{"formula": "Cr2 N4 W1", "sg": "Fd-3m", "xc": "GGA-PBE", "average volume per atom [Å3/atom]": 11}